{"compound": "lanthanum diarsenide", "space_group": "#9", "system": "Si at the As position (SiAs), 4a site at x = 0.32, y = 0.37, z = 0.97, growth conditions giving the lowest defect formation energy", "method": "r2SCAN with HSE06 band edges", "formation energy with Fermi level at valence band top (charge -1) [eV]": 1.92}
{"compound": "YAgTe2", "space_group": "P-421m", "system": "Fe on Y's site, in the growth that favours it most", "method": "r2SCAN+rVV10 with HSE06 band edges", "remark": "further charges may be stable", "formation energy with Fermi level at valence band top (charge +1) [eV]": 1.89, "formation energy with Fermi level at valence band top (charge 0) [eV]": 1.19, "formation energy with Fermi level at valence band top (charge -1) [eV]": 1.45, "formation energy with Fermi level at valence band top (charge -2) [eV]": 2.75}